Simulation summary

bare W(110) slab, reaction [C5H7O2]* + Zr(NMe2)4 → NMe2* + [C5H7O2]Zr(NMe2)3* (Zr(NMe2)4 = tetrakis(dimethylamido)zirconium) at a full inhibitor layer of acetylacetone (enol) (bound by Hacac → C5H7O2* + ½ H2; 2.7 per nm²), surface cell area 1.48 nm² by r2SCAN+rVV10 → reacting Zr···O separation at the transition state 2.23 angstrom, reacting Zr···N separation at the transition state 2.82 angstrom, reacting N···W separation at the transition state 2.33 angstrom